4H-SiC in P63mc, P on Si's site next to a vacancy of C, 4H polytype, charge 0, spin 1/2, on the quasi-cubic site of C and the quasi-cubic site of Si, about Cs symmetry, nucleus: C with 4 Si at 1.87 to 1.89 Å, 1.89 Å from the atom with the most spin, mean of 2 alike; PBEsol on HSE06 geometries; ¹³C Fermi contact term a 16.6 MHz; axial component b of the carbon-13 hyperfine tensor (A∥ = a + 2b) 3.53 MHz; site spin magnetisation (Voronoi-cell integration) 0.039 electrons